{"formula": "BaGd₂CoO₅", "sg": "Immm", "xc": "r²SCAN+U", "Ba 5p orbital occupancy per atom": 5.9, "mean energy of the filled barium 5p states measured from the valence band edge [eV]": -12.28, "Gd 5d orbital occupancy per atom": 1.3, "mean energy of the filled gadolinium 5d states measured from the valence band edge [eV]": -3.24, "Gd 4f orbital occupancy per atom": 7.1, "mean energy of the filled gadolinium 4f states measured from the valence band edge [eV]": -3.15}
{"formula": "Ho₁₀Mn₁₃C₁₈", "sg": "I4̄3m", "xc": "DFT-r2SCAN", "Ho 5d orbital occupancy per atom": 2.1, "Mn 3d orbital occupancy per atom": 5.7, "normalized first moment of the occupied Mn 3d projected density of states about E_F [eV]": -2.89, "C 2p orbital occupancy per atom": 3.3, "normalized first moment of the occupied C 2p projected density of states about E_F [eV]": -3.94}
{"formula": "Cs₄PuF₇", "sg": "C2/m", "xc": "r²SCAN+U", "F 2p orbital occupancy per atom": 5.7, "mean energy of the filled fluorine 2p states measured from the valence band edge [eV]": -4.63}
{"formula": "AcAg2BSe4", "sg": "I222", "xc": "DFT-r2SCAN", "Se 4p orbital occupancy per atom": 4.5, "mean energy of the filled selenium 4p states measured from the valence band edge [eV]": -4.07}
{"formula": "La4Au3Sb8", "sg": "P-4m2", "xc": "r²SCAN+rVV10", "La 5d orbital occupancy per atom": 2.2, "normalized first moment of the occupied La 5d projected density of states about E_F [eV]": -2.54, "La 4f orbital occupancy per atom": 0.2, "normalized first moment of the occupied La 4f projected density of states about E_F [eV]": -1.42, "Au 5d orbital occupancy per atom": 9.6, "normalized first moment of the occupied Au 5d projected density of states about E_F [eV]": -4.80}
{"formula": "Y₃WO₆(BO₃)", "sg": "P6₃", "xc": "DFT-r2SCAN", "O 2p orbital occupancy per atom": 4.9, "mean energy of the filled oxygen 2p states measured from the valence band edge [eV]": -2.07}
{"formula": "Tl₃TiBr₇", "sg": "Cm", "xc": "r²SCAN+rVV10", "Tl 6s orbital occupancy per atom": 1.9, "mean energy of the filled thallium 6s states measured from the valence band edge [eV]": -3.65, "Tl 6p orbital occupancy per atom": 0.8, "Ti 3d orbital occupancy per atom": 2.5, "mean energy of the filled titanium 3d states measured from the valence band edge [eV]": -2.86, "Br 4p orbital occupancy per atom": 5.3}
{"formula": "Rb₂KInCl₄", "sg": "P2/m", "xc": "r²SCAN+rVV10", "Rb 4p orbital occupancy per atom": 6.0, "mean energy of the filled rubidium 4p states measured from the valence band edge [eV]": -9.95, "K 3p orbital occupancy per atom": 6.0, "mean energy of the filled potassium 3p states measured from the valence band edge [eV]": -12.60, "In 5s orbital occupancy per atom": 1.9, "mean energy of the filled indium 5s states measured from the valence band edge [eV]": -2.00}
{"formula": "Li2MgPuO4", "sg": "I-4m2", "xc": "r²SCAN+U", "Pu 6d orbital occupancy per atom": 1.6, "mean energy of the filled plutonium 6d states measured from the valence band edge [eV]": -4.23, "Pu 5f orbital occupancy per atom": 4.9, "mean energy of the filled plutonium 5f states measured from the valence band edge [eV]": -1.17, "O 2p orbital occupancy per atom": 5.0, "mean energy of the filled oxygen 2p states measured from the valence band edge [eV]": -3.07}
{"formula": "Cs4Pu3O10", "sg": "P-1", "xc": "r²SCAN+U", "O 2p orbital occupancy per atom": 4.7, "mean energy of the filled oxygen 2p states measured from the valence band edge [eV]": -2.92}
{"formula": "Nb₅Ir₇", "sg": "Pmm2", "xc": "DFT-r2SCAN", "Nb 4d orbital occupancy per atom": 4.2, "normalized first moment of the occupied Nb 4d projected density of states about E_F [eV]": -2.88, "Ir 5d orbital occupancy per atom": 7.9, "normalized first moment of the occupied Ir 5d projected density of states about E_F [eV]": -3.42}
{"formula": "Ti3Mo3Ga2", "sg": "R32", "xc": "DFT-r2SCAN", "Ga 4p orbital occupancy per atom": 2.5, "normalized first moment of the occupied Ga 4p projected density of states about E_F [eV]": -2.75}
{"formula": "tavorite LiFe(SO₄)F", "xc": "r²SCAN+U", "F 2p orbital occupancy per atom": 5.8, "mean energy of the filled fluorine 2p states measured from the valence band edge [eV]": -5.31}
{"formula": "Ti₃NbIn₂C₂", "sg": "P3m1", "xc": "DFT-r2SCAN", "Ti 3d orbital occupancy per atom": 2.8, "normalized first moment of the occupied Ti 3d projected density of states about E_F [eV]": -2.27, "Nb 4d orbital occupancy per atom": 4.1, "normalized first moment of the occupied Nb 4d projected density of states about E_F [eV]": -2.73, "In 5s orbital occupancy per atom": 1.1, "normalized first moment of the occupied In 5s projected density of states about E_F [eV]": -5.52}
{"formula": "VCo₅", "sg": "Cmmm", "xc": "DFT-r2SCAN", "V 3d orbital occupancy per atom": 4.0, "normalized first moment of the occupied V 3d projected density of states about E_F [eV]": -2.77, "Co 3d orbital occupancy per atom": 7.8, "normalized first moment of the occupied Co 3d projected density of states about E_F [eV]": -2.84}
{"formula": "Ca7Ni4Sn13", "sg": "P4/m", "xc": "DFT-r2SCAN", "Ni 3d orbital occupancy per atom": 9.0, "normalized first moment of the occupied Ni 3d projected density of states about E_F [eV]": -1.95, "Sn 5s orbital occupancy per atom": 1.6, "normalized first moment of the occupied Sn 5s projected density of states about E_F [eV]": -7.34, "Sn 5p orbital occupancy per atom": 3.1, "normalized first moment of the occupied Sn 5p projected density of states about E_F [eV]": -2.60}
{"formula": "ScSn₃", "sg": "Cmcm", "xc": "DFT-r2SCAN", "Sc 3d orbital occupancy per atom": 2.0, "normalized first moment of the occupied Sc 3d projected density of states about E_F [eV]": -1.74, "Sn 5s orbital occupancy per atom": 1.5, "normalized first moment of the occupied Sn 5s projected density of states about E_F [eV]": -7.28, "Sn 5p orbital occupancy per atom": 2.7, "normalized first moment of the occupied Sn 5p projected density of states about E_F [eV]": -3.10}
{"formula": "Sr₂ZnMoO₆", "sg": "C2/m", "xc": "DFT-r2SCAN", "Zn 3d orbital occupancy per atom": 9.9, "mean energy of the filled zinc 3d states measured from the valence band edge [eV]": -4.16, "Mo 4d orbital occupancy per atom": 3.4, "mean energy of the filled molybdenum 4d states measured from the valence band edge [eV]": -4.41, "O 2p orbital occupancy per atom": 5.1, "mean energy of the filled oxygen 2p states measured from the valence band edge [eV]": -2.27}
{"formula": "KCdVBr₆", "sg": "C2/c", "xc": "r²SCAN+U+rVV10", "K 3p orbital occupancy per atom": 6.0, "mean energy of the filled potassium 3p states measured from the valence band edge [eV]": -12.15, "Cd 4d orbital occupancy per atom": 10, "mean energy of the filled cadmium 4d states measured from the valence band edge [eV]": -7.20, "V 3d orbital occupancy per atom": 3.4, "mean energy of the filled vanadium 3d states measured from the valence band edge [eV]": -1.54}
{"formula": "hexagonal InGaO3", "sg": "P63/mmc", "xc": "DFT-r2SCAN", "In 5s orbital occupancy per atom": 0.5, "mean energy of the filled indium 5s states measured from the valence band edge [eV]": -4.49, "In 5p orbital occupancy per atom": 0.7, "mean energy of the filled indium 5p states measured from the valence band edge [eV]": -2.81, "Ga 4s orbital occupancy per atom": 0.5, "mean energy of the filled gallium 4s states measured from the valence band edge [eV]": -5.70}
{"formula": "Zr₂Pd₂SnGe", "sg": "Pm", "xc": "DFT-r2SCAN", "Zr 4d orbital occupancy per atom": 2.9, "mean energy of the filled zirconium 4d states measured from the valence band edge [eV]": -2.14, "Pd 4d orbital occupancy per atom": 9.1, "mean energy of the filled palladium 4d states measured from the valence band edge [eV]": -3.98, "Sn 5s orbital occupancy per atom": 1.4, "mean energy of the filled tin 5s states measured from the valence band edge [eV]": -7.61}
{"formula": "K₂NbOF₅", "sg": "I4", "xc": "DFT-r2SCAN", "F 2p orbital occupancy per atom": 5.6, "mean energy of the filled fluorine 2p states measured from the valence band edge [eV]": -2.08}
{"formula": "Nb₆RuIn", "sg": "Pm3̄", "xc": "DFT-r2SCAN", "Nb 4d orbital occupancy per atom": 4.2, "normalized first moment of the occupied Nb 4d projected density of states about E_F [eV]": -2.10, "Ru 4d orbital occupancy per atom": 7.2, "normalized first moment of the occupied Ru 4d projected density of states about E_F [eV]": -2.66, "In 5s orbital occupancy per atom": 1.0, "normalized first moment of the occupied In 5s projected density of states about E_F [eV]": -6.87}
{"formula": "C₁₆H₃₈Br₂N₂O₂", "sg": "P1̄", "xc": "r²SCAN+rVV10", "C 2p orbital occupancy per atom": 3.0, "mean energy of the filled carbon 2p states measured from the valence band edge [eV]": -4.53, "H 1s orbital occupancy per atom": 0.7, "mean energy of the filled hydrogen 1s states measured from the valence band edge [eV]": -4.90, "O 2p orbital occupancy per atom": 5.0, "mean energy of the filled oxygen 2p states measured from the valence band edge [eV]": -3.29}